Computed values

* YNiP2 (#129): r²SCAN real part of the dielectric constant at a wavelength of 633 nm 0.02, imaginary part of the relative permittivity at 633 nm 13
* CaCuPu2O8 (#65): r²SCAN density of states effective mass for electrons 1.3 m₀, conduction band effective density of states N_c at 300 K 3.6e+19 cm⁻³, separation between the lowest conduction band and the next one of the same spin 0.64 eV, separation between the spin-up and spin-down conduction band minima 1.27 eV, effective mass (holes) 4.7 m₀, hole density-of-states effective mass 4.0 m₀
* La2Ni4AgSi3 (#115): r²SCAN unscreened Drude plasma energy 4.01 eV, minimum unscreened plasma energy over polarizations 2.84 eV, first (lowest) plasmon energy 14.36 eV, absorptance averaged over the solar spectrum in the opaque limit 43 %, daylight transmittance of a 10 nm film 29 %, hyperbolic bandwidth 0.00 eV
* Ti3CoN (#63): r²SCAN volume-normalised absorption cross-section of a small spherical particle in water over 400–700 nm 12 μm²/μm³, volume-normalised absorption cross-section of a small spherical particle in water over 700–1350 nm 4.4 μm²/μm³
* Sc2AgSe (#63): r²SCAN reflectance (λ = 450 nm) 35 %, reflectance (λ = 550 nm) 35 %, reflectance (λ = 633 nm) 46 %, reflectance (λ = 650 nm) 49 %
* La2BeSiN (#11): r²SCAN imaginary part of the interband dielectric function at 0.5 eV 16, imaginary part of the interband dielectric function at 0.75 eV 15, imaginary part of the interband dielectric function at 1 eV 18, imaginary part of the interband dielectric function at 1.25 eV 18, imaginary part of the interband dielectric function at 1.5 eV 12, imaginary part of the interband dielectric function at 2 eV 11
* Na3UV2S6 (#12): HSE computed smallest direct band-gap energy E_g,dir 1.54 eV
* V8Ru (#139): r²SCAN wavelength of the dip in R(λ) 420 nm, dip reflectivity R_dip 55 %
* Cu2NiSbS4 (I-42m): r²SCAN Cu 3d orbital occupancy per atom 9.7, E_F-referenced center of mass of the occupied Cu 3d partial DOS -2.44 eV, Ni 3d orbital occupancy per atom 8.7, E_F-referenced center of mass of the occupied Ni 3d partial DOS -2.22 eV, Sb 5s orbital occupancy per atom 1.7, E_F-referenced center of mass of the occupied Sb 5s partial DOS -10.11 eV
* Na4Sc3VSe8 (#166): r²SCAN formation energy relative to the convex hull 11 meV/atom, cohesive energy (E_coh) 4.24 eV atom⁻¹, D_calc 4.20 g cm⁻³
* MnNpTiO6 (P-31c): r2SCAN+U effective mass of electrons 5.00 m₀
* Ba4Fe3O10 (#64): r2SCAN+U computed bandgap 0.69 eV
* Ca2MnCrO6 (#2): r2SCAN+U computed bandgap 0.52 eV
* Na3Mg2TcO6 (#12): r2SCAN shifted to the HSE06 gap refractive index for 589 nm light polarised at an angle of 28° to the a-axis 2.40, index of refraction at 589 nm along a principal axis tilted 31° from b 1.04, refractive index at 589 nm at 24° to the c axis 1.45
* HfSi2 (#70): r²SCAN electronic density of states at the Fermi level N(E_F) 0.29 per eV per atom
* Ba2Pt6GaSn (#12): r²SCAN C44 39.6 GPa, C55 30.0 GPa, C66 33.1 GPa, C15 -5.6 GPa, C25 -13.9 GPa, C35 -5.9 GPa